First-principles data

Compound, Space group, Method, Remark, Mixing energy relative to Mg2STe and Zn2STe in the P3m1 structure [meV atom⁻¹]
Mg4Zn2S3Te3, Cm, r2SCAN+rVV10+SOC, doubtful: it includes the strain energy of another functional's geometry, 9.336